## O-adsorbed Au(111) (θ = 27.5 O/nm², initially adsorbate-free surface), removal of one surface atom as Au(g), 0.87 nm² supercell
RPBE//r2SCAN+rVV10 results
remark: not checked against measurements; a rebuilt layer, which a real surface needn't reach; an upper bound
removal energy (at the easiest site found, with any ligands taken from the surface): 2.93 eV

## bixbyite-type In₂O₃(111) with 5.1 HBr per nm² adsorbed on the clean surface, removal of one surface atom as H2O(g), 1.78 nm² supercell
HSE06//r2SCAN+rVV10 results
remark: not checked against measurements; a rebuilt layer, which a real surface needn't reach; an upper bound
removal energy (at the easiest site found, with any ligands taken from the surface): 1.04 eV

## Br-adsorbed Nb(110) (θ = 9.8 Br/nm², initially adsorbate-free surface), removal of one surface atom as Nb(g), 0.92 nm² supercell
r2SCAN+rVV10 results
remark: not checked against measurements; an upper bound
removal energy (at the easiest site found, with any ligands taken from the surface): 6.45 eV

## Ge(100)-p(2×2) + 9.4 Cl/nm², adsorbed on the bare buckled-dimer surface, removal of one surface atom as GeCl2(g), 1.28 nm² supercell
RPBE//r2SCAN+rVV10 results
remark: not checked against measurements; a rebuilt layer, which a real surface needn't reach; an upper bound
removal energy (at the easiest site found, with any ligands taken from the surface): -0.66 eV

## fluorinated α-Al₂O₃ (0001) surface with 15.3 bridging F/nm², after uptake of 5.8 HF/nm², removal of one surface atom as H2O(g), 1.37 nm² supercell
RPBE//r2SCAN+rVV10 results
remark: not checked against measurements; a rebuilt layer, which a real surface needn't reach; an upper bound
removal energy (at the easiest site found, with any ligands taken from the surface): 1.31 eV

## bare GaAs(110) following bromine adsorption, 4.4 × 10¹⁴ cm⁻² Br added, removal of one surface atom as GaBr3(g), 1.35 nm² supercell
HSE06//r2SCAN+rVV10 results
remark: not checked against measurements; a rebuilt layer, which a real surface needn't reach; an upper bound
removal energy (at the easiest site found, with any ligands taken from the surface): 2.61 eV

## S-adsorbed Rh(100) (θ = 3.5 S/nm², initially adsorbate-free surface), removal of one surface atom as Rh(g), 1.15 nm² supercell
rev-vdW-DF2//r2SCAN+rVV10 results
remark: not checked against measurements; an upper bound
removal energy (at the easiest site found, with any ligands taken from the surface): 7.07 eV

## Br-substituted β-Si₃N₄(101̄0) (4.5 N nm⁻² removed from the bare surface, 3 Br added per N removed), removal of one surface atom as SiBr4(g), 1.32 nm² supercell
r2SCAN+rVV10 results
remark: not checked against measurements; a rebuilt layer, which a real surface needn't reach; an upper bound
removal energy (at the easiest site found, with any ligands taken from the surface): 4.18 eV

## diamond(111), with one H on each top C atom, after replacing 13.7 H per nm² by Cl, removal of one surface atom as CCl(g), 0.88 nm² supercell
HSE06//r2SCAN+rVV10 results
remark: not checked against measurements; an upper bound; this coverage is unstable against its neighbours, or a lower structure was missed
removal energy (at the easiest site found, with any ligands taken from the surface): 5.89 eV

## N-adsorbed Ir(100) (θ = 13.6 N/nm², initially adsorbate-free surface), removal of one surface atom as Ir(g), 1.18 nm² supercell
r2SCAN+rVV10 results
remark: not checked against measurements; a rebuilt layer, which a real surface needn't reach; an upper bound
removal energy (at the easiest site found, with any ligands taken from the surface): 8.95 eV

## Cl/4H-SiC(112̄0) at 1.9 Cl per nm², starting from the bare surface, removal of one surface atom as SiCl(g), 1.07 nm² supercell
r2SCAN+rVV10 results
remark: not checked against measurements; an upper bound
removal energy (at the easiest site found, with any ligands taken from the surface): 6.04 eV

## initially bare monoclinic WO3(001), after adsorbing 3.7 HCl per nm², removal of one surface atom as H2O(g), 1.08 nm² cell
RPBE//r2SCAN+rVV10 results
remark: not checked against measurements; an upper bound
removal energy (at the easiest site found, with any ligands taken from the surface): 1.21 eV

## La₂O₃(0001) (hexagonal), starting from the bare surface, with 3.3 O per square nanometre exchanged for 2 Cl apiece, removal of one surface atom as LaCl3(g), 1.20 nm² supercell
HSE06//r2SCAN+rVV10 results
remark: not checked against measurements; a rebuilt layer, which a real surface needn't reach; an upper bound
removal energy (at the easiest site found, with any ligands taken from the surface): 5.50 eV

## tetragonal SrTiO₃(001) with a SrO top layer, originally bare, after O-to-F substitution of 5.0 O per nm² at 2 F per replaced O, removal of one surface atom as TiF4(g), 1.21 nm² supercell
HSE06//r2SCAN+rVV10 results
remark: not checked against measurements; a rebuilt layer, which a real surface needn't reach; an upper bound
removal energy (at the easiest site found, with any ligands taken from the surface): 6.50 eV

## (0001) surface of AlN, three quarters of its topmost aluminum atoms capped by NH₂ and the remainder by NH₃, following adsorption of 1.0 HCl per square nanometer, removal of one surface atom as NH3(g), 1.00 nm² supercell
HSE06//r2SCAN+rVV10 results
remark: not checked against measurements; a rebuilt layer, which a real surface needn't reach; an upper bound; the polar slab has an unscreened field
removal energy (at the easiest site found, with any ligands taken from the surface): 1.59 eV

## GaN(10-10), with one OH on each top Ga and one H on each top N, after adsorbing 8.1 HCl per nm², removal of one surface atom as NH3(g), 0.99 nm² cell
rev-vdW-DF2//r2SCAN+rVV10 results
remark: not checked against measurements; a rebuilt layer, which a real surface needn't reach; an upper bound
removal energy (at the easiest site found, with any ligands taken from the surface): 2.70 eV